First-principles data

With PET-MAD-S 1.6 (machine-learned potential), we obtain for a sheet of InGaSeTe (+2.4% biaxial strain in its plane) an energy relative to the unstrained cell of 8.294 meV/atom and a mean in-plane stress, positive in tension of 1.480 N/m.

With SevenNet-0 (machine-learned potential), we obtain for Mg2ZnO3 (P-3m1, trigonal) (uniaxially strained by -2% along [0001]) an energy relative to the unstrained cell of 2.872 meV/atom and a uniaxial stress, positive in tension of -4.637 GPa.

Calculations on ordered In0.5Ga0.5P0.75Sb0.25 (Amm2, orthorhombic) (+3% (010) biaxial strain) with PBEsol+D3 yield an energy relative to the unstrained cell of 17.43 meV/atom and a mean in-plane stress, positive in tension of 3.642 GPa.

With DFT-PBEsol, we obtain for ordered Mg0.5Zn0.5Te (P3m1, trigonal) (+1.6% (0001) biaxial strain) an energy relative to the unstrained cell of 3.532 meV/atom and a mean in-plane stress, positive in tension of 1.166 GPa.

Calculations on MgCd3Te4 (Cm) (+1.2% biaxial strain in the (010) plane) with DFT (LDA) yield an energy relative to the unstrained cell of 1.954 meV/atom and a mean in-plane stress, positive in tension of 0.780 GPa.

Calculations on PtS2 (P-3m1) (-1.5% uniaxial strain along [11-20]) with r2SCAN+rVV10 (remark: doubtful: it relaxed to a cell whose proportions differ from the given one's by over 8%) yield an energy relative to the unstrained cell of 2.111 meV/atom and a uniaxial stress, positive in tension of -2.397 GPa.

With SevenNet-0 (machine-learned potential), we obtain for InGa3Al2N6 (Cm) (+1.5% biaxial strain in the (001) plane, other dimensions held) an energy relative to the unstrained cell of 7.113 meV/atom and a mean in-plane stress, positive in tension of 6.120 GPa.

With DFT-r2SCAN, we obtain for ordered Ge0.5Sn2.5N4 (F-43m, cubic) (uniaxially strained by +1.5% along [001]) an energy relative to the unstrained cell of 1.842 meV/atom and a uniaxial stress, positive in tension of 3.285 GPa.

Calculations on In2Al5As7 (I-4m2) (+3% biaxial strain in the (110) plane, other dimensions held) with PET-MAD-S 1.6 (machine-learned potential) yield an energy relative to the unstrained cell of 18.64 meV/atom and a mean in-plane stress, positive in tension of 3.873 GPa.

Calculations on HgB2TiO6 (R-3, rhombohedral) (-1.5% (0001) biaxial strain) with DFT-PBE yield an energy relative to the unstrained cell of 4.072 meV/atom and a mean in-plane stress, positive in tension of -3.950 GPa.

With PET-OMat-S (machine-learned potential), we obtain for wurtzite AlSb (ε = -2.25% along [0001], all other strain components zero) an energy relative to the unstrained cell of 4.950 meV/atom and a uniaxial stress, positive in tension of -2.404 GPa.

With PET-MAD-S 1.6 (machine-learned potential), we obtain for Ni2AsBi (P-6m2, hexagonal) (+1.5% equibiaxial strain in (0001), other strain components zero) an energy relative to the unstrained cell of 5.652 meV/atom and a mean in-plane stress, positive in tension of 3.511 GPa.

With MS2, we obtain for ordered Sn0.125Si0.375Ge0.5 (Amm2, orthorhombic) (-3% (001) biaxial strain) an energy relative to the unstrained cell of 19.84 meV/atom and a mean in-plane stress, positive in tension of -4.696 GPa.

Calculations on AuIn2 (Fm-3m, cubic) (-1% (001) biaxial strain) with MACE-MPA-0 (machine-learned potential) yield an energy relative to the unstrained cell of 1.128 meV/atom and a mean in-plane stress, positive in tension of -0.728 GPa.

Calculations on MgCdZnO3 (Imm2) (+3% uniaxial strain along [100], other dimensions held) with DFT-PBE yield an energy relative to the unstrained cell of 6.144 meV/atom and a uniaxial stress, positive in tension of 4.952 GPa.

Calculations on wurtzite AlN (uniaxially strained by -1.5% along [11-20]) with PBE+D3(BJ) (remark: doubtful: it includes the strain energy of another functional's geometry) yield an energy relative to the unstrained cell of 0.636 meV/atom.

Calculations on NbSiC2 (P63mc, hexagonal) (uniaxially strained by -1.6% along [11-20]) with PET-OMat-S (machine-learned potential) yield an energy relative to the unstrained cell of 2.632 meV/atom and a uniaxial stress, positive in tension of -4.356 GPa.

With PET-MAD-S 1.6 (machine-learned potential), we obtain for Nb2CN (R-3m) (+1.6% uniaxial strain along [0001]) an energy relative to the unstrained cell of 2.438 meV/atom and a uniaxial stress, positive in tension of 4.320 GPa.

Calculations on Co5Cu (P-62m, hexagonal) (uniaxially strained by +2.4% along [1-100]) with PET-OMat-S (machine-learned potential) yield an energy relative to the unstrained cell of 3.878 meV/atom and a uniaxial stress, positive in tension of 4.403 GPa.

Calculations on AlPS4 (I222, orthorhombic) (+1.6% (001) biaxial strain) with r2SCAN+D3(BJ) yield an energy relative to the unstrained cell of 2.299 meV/atom and a mean in-plane stress, positive in tension of 0.983 GPa.

With SevenNet-l3i5+D3(BJ) (machine-learned potential), we obtain for ordered CuIn0.5Al0.5O2 (Imm2, orthorhombic) (-3% equibiaxial strain in (100), other strain components zero) an energy relative to the unstrained cell of 33.32 meV/atom and a mean in-plane stress, positive in tension of -16.14 GPa.

With PET-OMat-S (machine-learned potential), we obtain for InGa2P3 (P3m1) (-3% uniaxial strain along [0001], other dimensions held) an energy relative to the unstrained cell of 9.408 meV/atom and a uniaxial stress, positive in tension of -4.478 GPa.

With PET-MAD-S 1.6 (machine-learned potential), we obtain for In3Ga3As5Sb (Cm, monoclinic) (uniaxially strained by +0.75% along [010]) an energy relative to the unstrained cell of 0.331 meV/atom and a uniaxial stress, positive in tension of 0.558 GPa.

With PET-OMat-S (machine-learned potential), we obtain for Pd3Ni4Ge4Si (I4mm, tetragonal) (+2% (001) biaxial strain) an energy relative to the unstrained cell of 6.098 meV/atom and a mean in-plane stress, positive in tension of 3.356 GPa.